Simulation summary

SrZn2Cl4F2 (space group C2/m) by DFT (PBEsol) (remark: doubtful) -> hole mass (harmonic mean over directions) 2.159 m_e
LuScCS (space group R3m, no. 160) by hybrid DFT (HSE06) (remark: without LO-TO splitting) -> top optical phonon 521 cm⁻¹
SrSnSSe (space group Pmm2, no. 25) by DFT (PBEsol) -> lattice constant a 4.222 Å, lattice constant b 5.946 Å, lattice constant c 4.352 Å, density 4.823 g/cm³, mean distance to the nearest neighbour 2.861 Å
Mn2AuC (space group C2/m) by DFT (r2SCAN) -> net moment 1.41 μB per atom
NbRuIrMo (space group Pmmm, no. 47), on the lattice of NbRuIrCo by DFT (r2SCAN) -> electron-phonon coupling constant λ 0.823, electrons' mean free path at 300 K 4.936 nm
SrAg2SiTe4 (space group I222, no. 23) by hybrid DFT (HSE06) -> theoretical band gap 0.31 eV
KAuTe2 (space group P4/mbm, no. 127) by DFT (r2SCAN) -> lowest optical phonon at the zone centre (negative if imaginary) 15.34 cm⁻¹, mean lattice thermal conductivity at 300 K 1.426 W/(m K), lattice thermal conductivity across the c axis at 300 K 0.422 W/(m K), lattice thermal conductivity along the c axis at 300 K 3.434 W/(m K), mean lattice thermal conductivity at 300 K with a single isotope of each element 1.433 W/(m K)
Al5P3Sb2 (space group R3m, no. 160), -4.5% biaxial strain in the (10-10) plane by PET-OMat-S (machine-learned potential) -> volume 23.0 Å³ per atom
Hf2Se4I3Br (space group P1, no. 1) by GW (G0W0 from HSE06) -> theoretical band gap 2.59 eV
K2SrSnS4 (space group I-42m) by DFT (r2SCAN) -> energy of formation -1.42 eV per atom
hexagonal diamond silicon (space group P63/mmc, no. 194), +1% uniaxial strain along [0001], other dimensions held by GFN1-xTB (tight binding) -> lowest optical phonon at the zone centre (negative if imaginary) 93.15 cm⁻¹
Au2Al2SeS3 (space group C2, no. 5) by DFT (PBEsol) -> volume 20.8 Å³ per atom